hexagonal Ni7Cu2 (space group P-62m, no. 189)
functional: EAM (force field)
Hill-averaged shear modulus G_H: 50.12 GPa
VRH-averaged elastic modulus E: 133.0 GPa
elastic stiffness coefficient c11: 203.1 GPa
elastic stiffness coefficient c12: 91.77 GPa
elastic stiffness coefficient c13: 67.64 GPa
elastic stiffness coefficient c33: 295.2 GPa

triclinic AgGaCl3Br (space group P1, no. 1)
functional: DFT-r2SCAN
Hill-averaged shear modulus G_H: 2.77 GPa
VRH-averaged elastic modulus E: 7.48 GPa
Hill-averaged Poisson ratio: 0.352
isotropic aggregate V_P: 1.895 km s⁻¹
transverse wave speed c_T in a polycrystalline solid: 0.905 km s⁻¹

hexagonal ScCo5 (space group P6/mmm, no. 191)
functional: MACE-MPA-0 (machine-learned potential)
Hill-averaged shear modulus G_H: 67.51 GPa
VRH-averaged elastic modulus E: 178.7 GPa
elastic stiffness coefficient c11: 253.5 GPa
elastic stiffness coefficient c12: 121.0 GPa
elastic stiffness coefficient c13: 116.6 GPa
elastic stiffness coefficient c33: 304.8 GPa

orthorhombic Fe2Co3PtNi2 (space group Cmmm, no. 65)
functional: PET-OMat-S (machine-learned potential)
Hill-averaged shear modulus G_H: 87.34 GPa
VRH-averaged elastic modulus E: 226.5 GPa
Hill-averaged Poisson ratio: 0.297
isotropic aggregate V_P: 5.328 km s⁻¹
transverse wave speed c_T in a polycrystalline solid: 2.865 km s⁻¹
Θ_D (elastic): 419.2 K

Al5Ga3P4As4 (space group Cm)
functional: DFT-r2SCAN
Hill-averaged shear modulus G_H: 46.49 GPa
VRH-averaged elastic modulus E: 115.3 GPa
Hill-averaged Poisson ratio: 0.240
calculated Vickers hardness (empirical relation): 7.020 GPa
isotropic aggregate V_P: 6.145 km s⁻¹

hexagonal Na3Ba3Sb2Bi (space group P-62m, no. 189)
functional: PET-OMat-S (machine-learned potential)
Hill-averaged shear modulus G_H: 15.76 GPa
VRH-averaged elastic modulus E: 38.77 GPa
elastic stiffness coefficient c11: 38.53 GPa
elastic stiffness coefficient c12: 12.52 GPa
elastic stiffness coefficient c13: 16.35 GPa
elastic stiffness coefficient c33: 51.13 GPa

tetragonal CaSc2Pt3 (space group P4/mmm, no. 123)
functional: MACE-MPA-0 (machine-learned potential)
Hill-averaged shear modulus G_H: 36.30 GPa
VRH-averaged elastic modulus E: 96.23 GPa
elastic stiffness coefficient c11: 123.1 GPa
elastic stiffness coefficient c12: 72.08 GPa
elastic stiffness coefficient c13: 72.15 GPa
elastic stiffness coefficient c33: 151.9 GPa

rhombohedral W2Ti3Hf2N7 (space group R3m, no. 160)
functional: PET-OMat-S (machine-learned potential)
Hill-averaged shear modulus G_H: 116.4 GPa
VRH-averaged elastic modulus E: 307.4 GPa
elastic stiffness coefficient c11: 424.5 GPa
elastic stiffness coefficient c12: 189.9 GPa
elastic stiffness coefficient c13: 239.2 GPa
elastic stiffness coefficient c33: 386.9 GPa

MgLi2TiS4 (space group I-42m)
functional: DFT-r2SCAN
Hill-averaged shear modulus G_H: 15.56 GPa
VRH-averaged elastic modulus E: 41.55 GPa
elastic stiffness coefficient c11: 60.44 GPa
elastic stiffness coefficient c12: 39.42 GPa
elastic stiffness coefficient c13: 33.50 GPa

tetragonal Fe5Co4Ni (space group P4/mmm, no. 123)
functional: EAM (force field)
Hill-averaged shear modulus G_H: 62.73 GPa
VRH-averaged elastic modulus E: 168.0 GPa
elastic stiffness coefficient c11: 203.1 GPa
elastic stiffness coefficient c12: 160.1 GPa
elastic stiffness coefficient c13: 160.1 GPa
elastic stiffness coefficient c33: 203.0 GPa

tetragonal CrBO4 (space group I-4, no. 82)
functional: PET-OMat-S (machine-learned potential)
Hill-averaged shear modulus G_H: 27.39 GPa
VRH-averaged elastic modulus E: 64.23 GPa
elastic stiffness coefficient c11: 71.96 GPa
elastic stiffness coefficient c12: -12.71 GPa
elastic stiffness coefficient c13: 28.05 GPa
elastic stiffness coefficient c33: 91.23 GPa

monoclinic Ta2SiGe3 (space group C2, no. 5)
functional: PET-OMAD-S (machine-learned potential)
Hill-averaged shear modulus G_H: 107.5 GPa
VRH-averaged elastic modulus E: 265.0 GPa
Hill-averaged Poisson ratio: 0.232
isotropic aggregate V_P: 5.320 km s⁻¹
transverse wave speed c_T in a polycrystalline solid: 3.142 km s⁻¹
Θ_D (elastic): 416.1 K

trigonal Mn3ZnSeTe3 (space group P3m1, no. 156)
functional: PET-OMat-S (machine-learned potential)
Hill-averaged shear modulus G_H: 12.90 GPa
VRH-averaged elastic modulus E: 34.84 GPa
elastic stiffness coefficient c11: 56.07 GPa
elastic stiffness coefficient c12: 29.87 GPa
elastic stiffness coefficient c13: 28.33 GPa
elastic stiffness coefficient c33: 65.41 GPa

tetragonal Na5FCl4 (space group I4/mmm, no. 139)
functional: SevenNet-l3i5+D3(BJ) (machine-learned potential)
Hill-averaged shear modulus G_H: 12.38 GPa
VRH-averaged elastic modulus E: 32.11 GPa
elastic stiffness coefficient c11: 38.84 GPa
elastic stiffness coefficient c12: 24.31 GPa
elastic stiffness coefficient c13: 10.55 GPa
elastic stiffness coefficient c33: 70.64 GPa

monoclinic C4H6N2Se3 (space group P21/c, no. 14)
functional: rVV10
Hill-averaged shear modulus G_H: 3.73 GPa
VRH-averaged elastic modulus E: 10.12 GPa
Hill-averaged Poisson ratio: 0.357

orthorhombic Sr4TiGeO8 (space group Cmmm, no. 65)
functional: rigid-ion Morse (force field)
Hill-averaged shear modulus G_H: 59.93 GPa
VRH-averaged elastic modulus E: 154.9 GPa
Hill-averaged Poisson ratio: 0.292
isotropic aggregate V_P: 6.224 km s⁻¹
transverse wave speed c_T in a polycrystalline solid: 3.372 km s⁻¹
Θ_D (elastic): 470.7 K

triclinic C16H4F6P2O2 (space group P-1, no. 2)
functional: r2SCAN+D3(BJ)
Hill-averaged shear modulus G_H: 5.93 GPa
VRH-averaged elastic modulus E: 15.51 GPa
Hill-averaged Poisson ratio: 0.308

tetragonal PbGe3 (space group P-4m2, no. 115)
functional: PET-OMat-S (machine-learned potential)
Hill-averaged shear modulus G_H: 23.25 GPa
VRH-averaged elastic modulus E: 59.78 GPa
elastic stiffness coefficient c11: 79.28 GPa
elastic stiffness coefficient c12: 25.51 GPa
elastic stiffness coefficient c13: 35.19 GPa
elastic stiffness coefficient c33: 67.59 GPa

tetragonal magnesium orthogermanate (Mg2GeO4) (space group I-42d, no. 122)
functional: DFT-PBEsol
Hill-averaged shear modulus G_H: 34.12 GPa
VRH-averaged elastic modulus E: 87.16 GPa
elastic stiffness coefficient c11: 89.00 GPa
elastic stiffness coefficient c12: 66.57 GPa
elastic stiffness coefficient c13: 44.10 GPa
observed: Mg2GeO4 (spinel, Fd-3m): shear modulus 110 GPa (single crystal, 298 K)

trigonal Ti2Si2MoC5 (space group P3m1, no. 156), P3m1 ordering, 12% unlike pairs
functional: PET-MAD-S 1.6 (machine-learned potential)
Hill-averaged shear modulus G_H: 85.68 GPa
VRH-averaged elastic modulus E: 222.7 GPa
elastic stiffness coefficient c11: 312.3 GPa
elastic stiffness coefficient c12: 98.08 GPa
elastic stiffness coefficient c13: 133.0 GPa
elastic stiffness coefficient c33: 316.0 GPa

triclinic Sc4CSeS2 (space group P-1, no. 2)
functional: PET-OMAD-S (machine-learned potential)
Hill-averaged shear modulus G_H: 72.84 GPa
VRH-averaged elastic modulus E: 178.8 GPa
frequency of the highest optical mode at Γ in the computed cell: 479.8 cm^-1
total energy with respect to the Cmmm-ordered phase: 28.57 meV atom⁻¹
Hill-averaged Poisson ratio: 0.228
isotropic aggregate V_P: 7.012 km s⁻¹

GaAsS4 (space group I-4), on the lattice of InAsS4
functional: DFT-PBEsol
Hill-averaged shear modulus G_H: 11.64 GPa
VRH-averaged elastic modulus E: 27.03 GPa
elastic stiffness coefficient c11: 26.90 GPa
elastic stiffness coefficient c12: -3.45 GPa
elastic stiffness coefficient c13: 13.58 GPa

cubic CrMn2Pd (space group Fm-3m, no. 225)
functional: DFT-r2SCAN
remark: doubtful: the cell is unstable against strain in DFT
Hill-averaged shear modulus G_H: 39.88 GPa
VRH-averaged elastic modulus E: 106.8 GPa
elastic stiffness coefficient c11: 133.4 GPa
elastic stiffness coefficient c12: 99.68 GPa
elastic stiffness coefficient c44: 70.11 GPa
Hill-averaged Poisson ratio: 0.339

cubic AgTlGeF6 (space group F-43m, no. 216)
functional: DFT-PBEsol
Hill-averaged shear modulus G_H: 7.64 GPa
VRH-averaged elastic modulus E: 21.74 GPa
elastic stiffness coefficient c11: 69.27 GPa
elastic stiffness coefficient c12: 35.60 GPa
elastic stiffness coefficient c44: 4.21 GPa

tetragonal Ni3Pt4Cu (space group P4/mmm, no. 123)
functional: SevenNet-l3i5 (machine-learned potential)
Hill-averaged shear modulus G_H: 81.79 GPa
VRH-averaged elastic modulus E: 216.1 GPa
elastic stiffness coefficient c11: 341.5 GPa
elastic stiffness coefficient c12: 106.9 GPa
elastic stiffness coefficient c13: 165.4 GPa
elastic stiffness coefficient c33: 254.9 GPa

rhombohedral CsCoS2 (space group R3m, no. 160), fixed CsIrS2 cell
functional: MACE-MPA-0 (machine-learned potential)
Hill-averaged shear modulus G_H: 26.14 GPa
VRH-averaged elastic modulus E: 63.34 GPa
elastic stiffness coefficient c11: 71.94 GPa
elastic stiffness coefficient c12: 20.38 GPa
elastic stiffness coefficient c13: 11.77 GPa
elastic stiffness coefficient c33: 99.13 GPa

Ga2TeSe (space group P3m1), P3m1 order with 33% unlike pairs
functional: MACE-MPA-0+D3(BJ) (machine-learned potential)
Hill-averaged shear modulus G_H: 18.70 GPa
VRH-averaged elastic modulus E: 47.11 GPa
frequency of the highest optical mode at Γ in the computed cell: 265.8 cm^-1
energy per atom referenced to the P-6m2-ordered phase with 33% unlike pairs: 3.544 meV atom⁻¹
Hill-averaged Poisson ratio: 0.260

hexagonal EuGaPb (space group P63/mmc, no. 194)
functional: SevenNet-0 (machine-learned potential)
Hill-averaged shear modulus G_H: 10.94 GPa
VRH-averaged elastic modulus E: 30.01 GPa
elastic stiffness coefficient c11: 54.41 GPa
elastic stiffness coefficient c12: 38.27 GPa
elastic stiffness coefficient c13: 32.76 GPa
elastic stiffness coefficient c33: 42.35 GPa

rhombohedral Cs3K3P2 (space group R-3m, no. 166)
functional: MACE-MPA-0 (machine-learned potential)
Hill-averaged shear modulus G_H: 2.31 GPa
VRH-averaged elastic modulus E: 6.32 GPa
elastic stiffness coefficient c11: 7.86 GPa
elastic stiffness coefficient c12: 6.62 GPa
elastic stiffness coefficient c13: 6.91 GPa
elastic stiffness coefficient c33: 24.86 GPa

ZrAuSn (space group P-6m2)
functional: PET-OMAD-S (machine-learned potential)
Hill-averaged shear modulus G_H: 47.49 GPa
VRH-averaged elastic modulus E: 125.6 GPa
E − E(Pnma): 23.04 meV atom⁻¹
Hill-averaged Poisson ratio: 0.322
isotropic aggregate V_P: 4.023 km s⁻¹
transverse wave speed c_T in a polycrystalline solid: 2.060 km s⁻¹

Co5Ni3Pd2 (space group Amm2)
functional: EAM (force field)
Hill-averaged shear modulus G_H: 55.85 GPa
VRH-averaged elastic modulus E: 150.8 GPa
Hill-averaged Poisson ratio: 0.350
isotropic aggregate V_P: 5.046 km s⁻¹
transverse wave speed c_T in a polycrystalline solid: 2.424 km s⁻¹
Θ_D (elastic): 355.0 K

hexagonal Sc2CuAgO4 (space group P-6m2, no. 187)
functional: DFT-PBEsol
Hill-averaged shear modulus G_H: 42.85 GPa
VRH-averaged elastic modulus E: 116.8 GPa
elastic stiffness coefficient c11: 213.2 GPa
elastic stiffness coefficient c12: 69.80 GPa
elastic stiffness coefficient c13: 98.85 GPa